{"formula": "bare (111)-oriented rhodium surface", "case": "C atom (in CH3; bonded to 3 H, and to 3 Rh of the surface) of the adsorbed product of the step NMe2* → NMe* + CH3* (earlier: NMe2 is adsorbed alone), adsorption density 1.01 nm⁻²", "xc": "PBEsol ΔSCF on r²SCAN+rVV10 geometries", "remark": "its lab check passed, but had no case like this; the product may have lower forms", "C 1s BE (vs. E_F, one-point calibration to experiment) [eV]": 284.16}
{"formula": "β-Si3N4(0001) with 6.0 NH2 and 6.0 NH per nm²", "case": "C atom (in a molecule with no bond to the surface; bonded to 3 H and C; one of 6 alike) of intact adsorbed Mo(NtBu)2(NMe2)2, coverage 0.67 per nm²", "xc": "HSE06 ΔSCF on r²SCAN+rVV10 geometries", "remark": "its lab check passed, but had no case like this", "C 1s BE (vs. E_vac of the adsorbate-free surface, one-point calibration to experiment) [eV]": 289.49}
{"formula": "bare (100)-oriented copper surface", "case": "C atom (bonded to O and 2 C, and to Cu of the surface; C-O 1.44 Å, C-C 1.47 to 1.51 Å, C-surface Cu 2.00 Å) of intact adsorbed hexafluoroacetylacetone (enol), adsorption density 0.99 nm⁻²", "xc": "r²SCAN ΔSCF on r²SCAN+rVV10 geometries", "remark": "its lab check passed, but had no case like this", "C 1s BE (vs. E_F, one-point calibration to experiment) [eV]": 285.41}
{"formula": "bare amorphous Al2O3", "case": "C atom (bonded to 3 H, and to Al of the surface) of intact adsorbed InMe3, coverage 0.90 per nm²", "xc": "HSE06 ΔSCF on r²SCAN+rVV10 geometries", "remark": "its lab check passed, but had no case like this; one small patch, and a learned potential made the glass; partly dissociated, with a bond stretched by over 18%; at best metastable, as a reacted form is lower", "C 1s BE (vs. E_vac of the adsorbate-free surface, one-point calibration to experiment) [eV]": 289.34}
{"formula": "bare (110)-oriented tungsten surface", "case": "C atom (bonded to H and 2 C, and to W of the surface; C-C 1.44 to 1.47 Å, C-surface W 2.19 Å; one of 2 alike) of intact adsorbed benzaldehyde, adsorption density 0.88 nm⁻²", "xc": "r²SCAN ΔSCF on r²SCAN+rVV10 geometries", "remark": "its lab check passed, but had no case like this", "C 1s BE (vs. E_F, one-point calibration to experiment) [eV]": 283.89}
{"formula": "aminated m-HfO2(001) surface with bridging NH2 and bridging OH coverages of 3.8 and 3.8 nm⁻², respectively", "case": "C atom (bonded to H and 2 C) of intact adsorbed hexafluoroacetylacetone (enol), adsorption density 0.95 nm⁻²", "xc": "HSE06 ΔSCF on r²SCAN+rVV10 geometries", "remark": "its lab check passed, but had no case like this; the surface is metastable, as it has a lower form; at best metastable, as a reacted form is lower; a bond of the surface opens", "C 1s BE (vs. E_vac of the adsorbate-free surface, one-point calibration to experiment) [eV]": 289.11}
{"formula": "hydroxylated β-Ga2O3(010) surface with 5.8 terminal and 5.8 bridging OH groups per nm²", "case": "C atom (in CH2Ga; bonded to 2 H and Ga, and to Ga of the surface) of the adsorbed product of the step O-GaMe2* → O-Ga(CH2)* + CH4 (earlier: GaMe3 binds at O-H and loses Me as CH4), adsorption density 0.73 nm⁻²", "xc": "HSE06 ΔSCF on r²SCAN+rVV10 geometries", "remark": "its lab check passed, but had no case like this; the product may have lower forms", "C 1s BE (vs. E_vac of the adsorbate-free surface, one-point calibration to experiment) [eV]": 288.28}
{"formula": "bare NiSi(010), in the setting Pnma, whose b is the shortest axis", "case": "C atom (bonded to 3 H and N; one of 8 alike) of intact adsorbed Hf(NMe2)4, coverage 0.44 per nm²", "xc": "RPBE ΔSCF on r²SCAN+rVV10 geometries", "remark": "its lab check passed, but had no case like this; the thin slab distorts; the surface is metastable, as it has a lower form; partly dissociated, with a bond stretched by over 18%; a charge-transfer final state, so the main line may lie higher", "C 1s BE (vs. E_F, one-point calibration to experiment) [eV]": 286.04}
{"formula": "α-cristobalite SiO2(101) with 4.9 Q³ silanols/nm²", "case": "C atom (in C9H17N2O3Ti; bonded to H, O and 2 C; one of 2 alike) of the adsorbed product of the step O-Ti(C5H5)(NMe2)2* + O3 → O-Ti(NMe2)2(C5H5O3)* (earlier: TiCp(NMe2)3 binds at O-H and loses NMe2 as HNMe2), adsorption density 0.61 nm⁻²", "xc": "HSE06 ΔSCF on r²SCAN+rVV10 geometries", "remark": "its lab check passed, but had no case like this; the product may have lower forms", "C 1s BE (vs. E_vac of the adsorbate-free surface, one-point calibration to experiment) [eV]": 292.11}
{"formula": "Si(100)-(2×1), with one Cl on each dimer atom", "case": "C atom (in C4H11O3P; bonded to 3 H and C) of reacted BuPO3H2 (bonded to the surface, from which Cl came loose), coverage 0.42 per nm²", "xc": "PBEsol ΔSCF on r²SCAN+rVV10 geometries", "remark": "its lab check passed, but had no case like this; other products may be lower", "C 1s BE (vs. E_vac of the adsorbate-free surface, one-point calibration to experiment) [eV]": 290.19}
{"formula": "bare (110)-oriented tantalum surface", "case": "C atom (in C8H13Pt; bonded to 3 H and Pt) of reacted Pt(MeCp)Me3 (split into C8H13Pt (on Ta) and CH3 (on Ta)), adsorption density 0.81 nm⁻²", "xc": "PBEsol ΔSCF on r²SCAN+rVV10 geometries", "remark": "its lab check passed, but had no case like this; other products may be lower", "C 1s BE (vs. E_F, one-point calibration to experiment) [eV]": 283.44}
{"formula": "bare GaN(10-10)", "case": "C atom (bonded to 3 H and Al; one of 2 alike) of intact adsorbed AlMe3, coverage 1.01 per nm²", "xc": "HSE06 ΔSCF on r²SCAN+rVV10 geometries", "remark": "its lab check passed, but had no case like this; partly dissociated, with a bond stretched by over 18%; at best metastable, as a reacted form is lower", "C 1s BE (vs. E_vac of the adsorbate-free surface, one-point calibration to experiment) [eV]": 288.40}
{"formula": "bare Cu2O(111)", "case": "C atom (bonded to 3 H and C) of intact adsorbed EtOH, coverage 0.81 per nm²", "xc": "HSE06 ΔSCF on r²SCAN+rVV10 geometries", "remark": "its lab check passed, but had no case like this; another termination may be more stable; the surface is metastable, as it has a lower form; includes a rearrangement of the slab", "C 1s BE (vs. E_vac of the adsorbate-free surface, one-point calibration to experiment) [eV]": 290.42}
{"formula": "bare (110)-oriented molybdenum surface", "case": "C atom (bonded to 3 C and O) of intact adsorbed tBuOH, adsorption density 0.89 nm⁻²", "xc": "PBEsol ΔSCF on r²SCAN+rVV10 geometries", "remark": "its lab check passed, but had no case like this", "C 1s BE (vs. E_F, one-point calibration to experiment) [eV]": 287.06}
{"formula": "pristine InAs(110)", "case": "C atom (in C3H9Si; bonded to 3 H and Si; one of 3 alike) of the adsorbed product of the step SiMe3(NMe2) → SiMe3* + NMe2*, adsorption density 0.64 nm⁻²", "xc": "PBEsol ΔSCF on r²SCAN+rVV10 geometries", "remark": "its lab check passed, but had no case like this; the product may have lower forms", "C 1s BE (vs. E_vac of the adsorbate-free surface, one-point calibration to experiment) [eV]": 288.78}
{"formula": "bare (-111) surface of monoclinic ZrO2", "case": "C atom (in C12H29N3Ta; bonded to 3 H and C; C-C 1.52 Å; one of 6 alike) of reacted Ta(NtBu)(NEt2)3 (split into C12H29N3Ta (on O and Zr) and C4H10N (on Zr)), adsorption density 0.56 nm⁻²", "xc": "r²SCAN ΔSCF on r²SCAN+rVV10 geometries", "remark": "its lab check passed, but had no case like this; other products may be lower", "C 1s BE (vs. E_vac of the adsorbate-free surface, one-point calibration to experiment) [eV]": 290.39}